Computed values

| formula | space group | system | method | remark | result |
|---|---|---|---|---|---|
| Zn7S2Se3Te2 | R3m | - | AM05 | - | hole mass (harmonic mean over directions) 0.268 m_e |
| YGaAl2N4 | Pmm2 | - | r2SCAN meta-GGA | - | hole mass (harmonic mean over directions) 1.558 m_e |
| AgAlGeS4 | I-4 | - | SOGGA | - | hole mass (harmonic mean over directions) 1.206 m_e |
| Cu4Zn2Si2Se7S | Pm | - | r2SCAN+rVV10+SOC | - | hole mass (harmonic mean over directions) 0.455 m_e |
| Ga2BP3 | I-4m2 | at the lattice parameters of Al2BP3 | DFT-LDA | - | hole mass (harmonic mean over directions) 0.231 m_e |
| MgHfGeO5 | Cmc2_1 | - | r2SCAN meta-GGA | doubtful | hole mass (harmonic mean over directions) 2.816 m_e |
| Ag2InAlTe2Se2 | P1 | - | optPBE-vdW | - | hole mass (harmonic mean over directions) 0.165 m_e |
| CdBeSSe | P-4m2 | - | DFT (PBEsol) | - | hole mass (harmonic mean over directions) 0.354 m_e; shear modulus (Hill average) 29.23 GPa; Young's modulus (Hill average) 76.92 GPa; elastic constant C11 111.8 GPa; elastic constant C12 33.24 GPa |
| cubic perovskite CsHgF3 | Pm-3m | - | LDA (VWN) | doubtful | hole mass (harmonic mean over directions) 0.794 m_e |
| AlGeTe3 | P-31m | - | r2SCAN+rVV10 | - | hole mass (harmonic mean over directions) 0.320 m_e |
| CsLiS | P-6m2 | - | DFT-LDA | doubtful | hole mass (harmonic mean over directions) 1.392 m_e |
| La2SiO5 | I4_1/amd | - | mBEEF | doubtful | hole mass (harmonic mean over directions) 2.942 m_e |
| LiZn2ScSe4 | I-42m | - | r2SCAN meta-GGA | - | hole mass (harmonic mean over directions) 1.114 m_e |
| SrVNO2 | P4mm | - | PBEsol+U | doubtful | hole mass (harmonic mean over directions) 1.580 m_e |
| Cs2Bi2O5 | P1 | - | BEEF-vdW | doubtful | hole mass (harmonic mean over directions) 2.544 m_e |
| Cd4MgSTe4 | R3m | - | N12 | - | hole mass (harmonic mean over directions) 0.224 m_e |
| CsLiZnSe2 | I-4m2 | - | PBEsol+U | - | hole mass (harmonic mean over directions) 0.543 m_e |
| AgBTe2 | I-42d | - | OFR2 | - | hole mass (harmonic mean over directions) 0.226 m_e |
| Pb6S2TeSe3 | Cm | - | DFT (PBEsol) | doubtful: the gap is so narrow that the bands may be inverted | hole mass (harmonic mean over directions) 0.086 m_e |
| CsRbS | R-3m | - | mBEEF | doubtful | hole mass (harmonic mean over directions) 3.208 m_e |
| SrZnW2O8 | I-4 | - | r2SCAN meta-GGA | doubtful: two programs disagree under PBEsol | hole mass (harmonic mean over directions) 2.140 m_e |
| Sc3Y2Al2N7 | R-3m | - | r2SCAN meta-GGA | - | hole mass (harmonic mean over directions) 0.446 m_e |
| KSrSCl | R3m | - | HSE06 hybrid DFT | doubtful | hole mass (harmonic mean over directions) 1.685 m_e |
| CsLuRuH6 | F-43m | - | HLE16 | doubtful | hole mass (harmonic mean over directions) 4.761 m_e |